Computed values

compound & space group & system & functional & remark & result \\
\hline
α-quartz SiO2 & P3221 & B on Si's site next to interstitial H, net spin 1 μB at charge -1 and 0 μB at charge -2 & DD-r2SCAN & one charge is never the lowest (negative U); it has rearranged away from the named sites; the pair isn't bound at some charges & (−1/−2) CTL above the VBM 7.41 eV; (−1/−2) CTL below the CBM 3.17 eV \\
amorphous 3:2:1 indium-gallium-zinc oxide & - & O atom (bonded to 3 In and 1 Ga at 1.87 to 2.29 Å), defect-free, quenched sample 2 & HSE06 on r2SCAN geometries & such values missed their lab check; a learned potential made the glass & ¹⁷O quadrupolar coupling constant C_Q 2.38 MHz \\
diamond cubic elemental silicon & - & C-Cr pair ($\mathrm{C_{Si}}$–$\mathrm{Cr_{i}}$), charge 0, spin 2, about Cs symmetry, nucleus: Si with 4 Si at 2.35 to 2.38 Å, 5.02 Å from the atom with the most spin, mean of 2 alike & r2SCAN on HSE06 geometries & the isotropic part lacks core polarization & isotropic part of the ²⁹Si hyperfine tensor -6.69 MHz; silicon-29 dipolar hyperfine coupling constant (A∥ − A$_{iso}$)/2 -0.45 MHz \\
SiIN(C(CH$_{3}$)(NCH$_{3}$))(CH$_{3}$)* → Me-amd* + SiI* on the Ni/Si-terminated NiSi(111) surface & - & Me-amd: N,N'-dimethylacetamidinate & optB88-vdW//rev-vdW-DF2 & not checked against measurements & reaction energy at infinite separation of the adsorbed species -0.82 eV \\
low-density a-InGaZnO$_{4}$ (ρ = 5.24 g/cm³) & - & O atom (bonded to 2 Ga and 1 Zn; 2.93 Å from the defect) at an O vacancy holding one H (charge +1; as H on metal; the missing O was bonded to 2 Ga and 1 Zn; nearest metals Ga at 1.8 Å, Ga at 1.9 Å, Zn at 2.6 Å, Zn at 3.0 Å and Zn at 3.2 Å) & LAK on r2SCAN geometries & such values missed their lab check; a learned potential made the glass & ¹⁷O quadrupolar coupling constant C_Q 4.78 MHz \\
wurtzite-structure ZnO with 16.7% of its cation sites occupied by Cd & - & stress-free, one quasi-random Zn40Cd8O48 cell & HSE06 on r2SCAN+rVV10 geometries & this method missed its lab check & calculated energy band gap (counting any defect levels) 2.17 eV \\
gaseous TeHCl & - & name: chlorohydridotellurium & ωB97M-V//ωB97X-D3(BJ) & - & energy change on structural relaxation of the cation after vertical ionization -0.06 eV; E(anion, optimized) − E(anion, neutral geometry) -1.05 eV \\
gas-phase silyl group transfer between SnCl$_{4}$ and SiH$_{2}$Cl$_{2}$ producing Sn(SiHCl$_{2}$)Cl$_{3}$ and HCl & - & - & ωB97X-D3(BJ) & - & Sn–Si internuclear separation for the new bond in the first-listed product 2.53 Å; MBO(Sn–Si) for the new bond in the first product 0.84; partial atomic charge (Hirshfeld) on Sn in product 1 0.43 e; distance between the newly bonded H and Cl atoms in the second product 1.28 Å; Mayer bond order of the new H-Cl bond in the second product 0.99 \\
NbB2 & P6/mmm & Cu migration by the interstitial mechanism & r2SCAN meta-GGA & not checked against measurements; the ideal crystal is unstable in this method & in-plane migration barrier, (001) plane 2.82 eV; migration energy for three-dimensional diffusion 2.94 eV; dissolution energy of Cu at the rate-limiting saddle point (reference: bulk copper) 8.86 eV; ΔE (true interstitial − most stable form, on a host atom's site) 2.63 eV; direct interstitial hopping barrier (no intermediate substitutional configuration) 0.19 eV \\
GeF⁺ + Cl + 2e⁻ channel in electron ionization of gaseous GeFCl & - & - & r2SCAN-D4//ωB97X-D3(BJ) & not checked against measurements & thermochemical threshold at 0 K 11.92 eV \\
an adlayer of SiCl on Cu(111) & - & 0.9 nm² cell & rev-vdW-DF2 & - & WF at 5.5 per nm² 5.57 eV; average Bader charge per adsorbate at a coverage of 5.5 nm⁻² 0.04 e; WF at 6.7 per nm² 5.70 eV; average Bader charge per adsorbate at a coverage of 6.7 nm⁻² 0.04 e; WF at 10.0 per nm² 5.61 eV; average Bader charge per adsorbate at a coverage of 10.0 nm⁻² 0.06 e \\
pseudomorphic Pd on Al(100) & - & - & rev-vdW-DF2 & the same calculation in r2SCAN+rVV10 missed its lab check on wetting & ΔE per atom for adding monolayer 1 from unstrained bulk metal (< 0 for wetting) -0.99 eV; formation energy per atom of monolayer 2 relative to the unstrained bulk metal 0.18 eV; formation energy per atom of monolayer 3 relative to the unstrained bulk metal 0.08 eV; γ(1 ML/substrate) − γ(bare substrate), with μ$_{metal}$ = E$_{bulk}$ -1.93 J/m²; adsorption energy per atom of the first monolayer, free-atom reference (positive = exothermic) 5.01 eV; overlayer-to-subsurface energy difference per atom, E$_{sub}$ − E$_{surf}$, for the first ML capped by one substrate layer -0.40 eV \\
wurtzite aluminium nitride & P6$_{3}$mc & native N interstitial, charge +1, spin 1, about Cs symmetry & PBEsol on HSE06 geometries & - & spin population summed over all Al atoms 0.18 electrons; spin population summed over all N atoms 1.82 electrons \\
cubic carborundum & F$\bar{4}$3m & twin lamella three spacings thick on (111), both faces together & HSE06 on r2SCAN geometries & - & change in electron potential energy across the fault in the direction of the cation face 0.257 eV \\
RuAl & Pm-3m & free-standing 0.96 nm diameter [111] nanowire, 28 atoms per repeat, as Al14Ru14 & PBEsol on rescaled r2SCAN geometries & functionals differ widely on its moments & highest atom-resolved magnetic moment 0.28 μ_B; lowest site magnetic moment (largest moment taken as positive) 0.00 μ_B; sum of local magnetic moments per 28-atom cell 1.76 μ_B \\
freestanding Hf$_{0.5}$Zr$_{0.5}$O$_{2}$ membrane with (001) faces and 4 cation layers, derived from the tetragonal P42/nmc polymorph & - & indexed on a 3.6 × 3.6 × 5.2 Å cell, Hf and Zr in alternate planes, bare & r2SCAN on r2SCAN+rVV10 geometries & not checked against measurements & ΔE$_{bulk}$ of the parent phase relative to the m-phase (P21/c) 113.7 meV per cation \\
pair of neutral He and Sb atoms in vacuum & - & lowest electronic state found & scalar-relativistic r2SCAN & - & energy difference ΔE between the second-lowest and lowest electronic configurations found at a separation of 0.1 Å 0.71 eV; energy difference ΔE between the second-lowest and lowest electronic configurations found at a separation of 0.125 Å 0.81 eV; energy difference ΔE between the second-lowest and lowest electronic configurations found at a separation of 0.15 Å 0.83 eV; energy difference ΔE between the second-lowest and lowest electronic configurations found at a separation of 1.8 Å 0.21 eV; energy difference ΔE between the second-lowest and lowest electronic configurations found at a separation of 2 Å 0.45 eV; energy difference ΔE between the second-lowest and lowest electronic configurations found at a separation of 2.2 Å 0.91 eV \\
gaseous MoF5Cl⁻ & - & doublet, anion of: chloropentafluoromolybdenum & ωB97X-D3(BJ) & - & shortest Mo–F bond length (central atom to ligand) 1.844 Å; longest Mo(center)–F(ligand) distance 1.896 Å; distance between Mo and Cl 2.359 Å; min ∠Cl-Mo-F 90 degrees; largest Cl–Mo–F bond angle 180 degrees; smallest ∠(F–Mo–F) 89 degrees \\
wurtzite AlN with Mg on 16.7% of the cation sites and Ta on 8.33% of the cation sites & - & (0001) film at +1% biaxial strain, one quasi-random Al36Mg8Ta4N48 cell & DFT-LDA & the same calculation in r2SCAN+rVV10 missed its lab check & k_t² 18.1 % \\
freestanding ZrO$_{2}$ membrane with (100) faces and 8 cation layers, derived from the tetragonal P42/nmc polymorph & - & indexed on a 3.6 × 3.6 × 5.2 Å cell, with 1 × (O replaced by 2 Cl) on each face per 37 Å² cell & r2SCAN+rVV10 & not checked against measurements & mean effective coordination number CN_eff for cation plane 1 from the top surface and its counterpart from the bottom surface 5.8; mean effective coordination number CN_eff for cation plane 2 from the top surface and its counterpart from the bottom surface 6.8; mean effective coordination number CN_eff for cation plane 3 from the top surface and its counterpart from the bottom surface 6.75; mean effective coordination number CN_eff for cation plane 4 from the top surface and its counterpart from the bottom surface 6.75 \\
the gas-phase dissociation SiI(OMe)2⁺ → Si(OMe)2⁺ + I & - & - & ωB97M-V//ωB97X-D3(BJ) & not checked against measurements & ΔE$_{diss}$(0 K) 3.25 eV \\
clean Si0.5Ge0.5(001)-2×1 & - & band of the Si-H stretch of SiH bonded to two Ge and Si (one mode per cell) at the reacting site after the step GeH4(g) → GeH3* + H* (at the two atoms of one dimer (bare Si and bare Si)), 2.5 nm² cell & rev-vdW-DF2 & the product may have lower forms & harmonic vibrational frequency 2070 cm⁻¹ \\
hexagonal barium silicide & P6/mmm & r2SCAN structure & GGA-PBEsol & the lattice has imaginary phonons at 295 K in one or more functionals & G/A (ballistic) across (0001) 0.346 ×10¹⁵ S/m²; G/A (ballistic) across (10$\bar{1}$0) 0.711 ×10¹⁵ S/m²; G/A (ballistic) across (11$\bar{2}$0) 0.715 ×10¹⁵ S/m²; G/A (ballistic) across (10$\bar{1}$1) 0.624 ×10¹⁵ S/m² \\
amorphous 10:1:1 indium-gallium-zinc oxide & - & nearest metal to an H on metal at an O vacancy holding two H (charge 0) & r2SCAN meta-GGA & such values missed their lab check, which had only other elements; a learned potential made the glass & mean abs(C_Q) of ¹¹⁵In over 7 sites where the atom is In 191 MHz; minimum magnitude of the ¹¹⁵In quadrupolar coupling constant C_Q over 7 In sites 77 MHz; magnitude of the ¹¹⁵In NQCC C_Q, highest of 7 In-occupied sites 311 MHz; ¹¹⁵In NQCC (C_Q) magnitude scatter (1σ, N = 7 In sites) 86 MHz \\
tetragonal (P42/nmc) Hf0.5Zr0.5O2 with Ge on 6.25% of the cation sites and Ti on 6.25% of the cation sites & - & stress-free, one quasi-random Hf14Zr14Ge2Ti2O64 cell & r2SCAN+rVV10 & this method missed its lab check; the cell is held, and may deform if free; functionals disagree widely & mean static dielectric constant at fixed strain 49.2; smallest principal component of the clamped static dielectric tensor 19.0; intermediate principal static dielectric constant at constant strain 50.2; maximum principal static dielectric constant, strain-clamped 78.4 \\
gas-phase reaction Al(CH3CH(CH2)CH3)Br2 → Al(CH3CHCH2)Br2 + CH3 & - & - & RPBE//PBE0-D3(BJ) & not checked against measurements & reaction enthalpy at 298 K 278.1 kJ/mol \\
the first transition state in the aqueous cleavage of the Si-O bond of Si(OSiH3)2(CH3)-OSiH3 (a cluster model of a low-k organosilicate) by H2F3⁻ & - & 3 further explicit waters, etchant at 1 mol/L, associative path; at this point: Si-F forms & B3LYP-D4/C-PCM & - & Si-O bond distance (bond to the leaving group) 1.653 Å; magnitude of the imaginary wavenumber 110 cm⁻¹; d(Si–F) of the forming bond 2.204 Å; bond angle between the attacking and departing groups 79 degrees \\
gas-phase reaction Zr(OiPr)4 → Zr(OH)(OiPr)3 + propene & - & - & r2SCAN-D4//PBE0-D3(BJ) & not checked against measurements; a structure keeps a stray imaginary mode & reaction enthalpy at 298 K 73.4 kJ/mol \\
one Na atom on free-standing monolayer 1H-TaS2 with one Ta vacancy & - & where it lands & rev-vdW-DF2 & - & net atomic charge of Na from Bader analysis 0.88 e; Hirshfeld magnetic moment of Na 0.00 μ_B; net spin magnetization 0 μ_B; shortest Na-S distance 2.70 Å \\
the reaction SiH3OC(CH3)(CHC(CH3)(O))* → acac* + SiH3* on Ni(111) & - & acac: acetylacetonate & harmonic transition-state theory on optB88-vdW//rev-vdW-DF2 & the same calculation in rev-vdW-DF2 missed its lab check on barriers; a lower, chelated state may have been missed; the path may rise further; it probably has a faster way to split; only an estimate, as no saddle converged & log10 of the forward rate constant in s⁻¹ at 200 °C 10.0; log10 of the forward rate constant in s⁻¹ at 300 °C 10.3; log10 of the forward rate constant in s⁻¹ at 400 °C 10.6 \\
H$_{3}$PO$_{4}$-mediated Ga–As bond scission in the GaAs model cluster Ga(OH)$_{2}$(H$_{2}$O)-AsH$_{2}$ in water & - & 4 further explicit waters, etchant at 1 mol/L, a path on which the metal first binds the new group & ωB97M-V/SMD//B3LYP-D4 & this method missed its lab check; includes the metal's uptake of water; the metal may hold too few waters & electronic energy of the entrance-channel complex relative to the separated-reactant asymptote -100.2 kJ/mol; E$_{el}$(TS1, Ga-O formation) − E$_{el}$(separated reactants) -64.6 kJ/mol; electronic energy of the first intermediate (bond intact, new non-water ligand on the metal) relative to the separated reactants -112.9 kJ/mol; electronic energy of TS2 (2 H transfers) relative to the separated reactants -22.9 kJ/mol; E$_{el}$(INT2) − E$_{el}$(separated reactants) with the bond intact and a new non-H2O ligand on the metal -67.7 kJ/mol; ΔE(TS3, Ga–As cleavage) relative to isolated reactants -65.2 kJ/mol \\
reaction of adsorbed SiCl with adsorbed H to form adsorbed HCl and adsorbed Si on Si-terminated IrSi(011) (indexed with b < a < c) & - & - & r2SCAN+rVV10//rev-vdW-DF2 & the same calculation in rev-vdW-DF2 missed its lab check & E$_{a}$ relative to separately adsorbed reactants 1.78 eV \\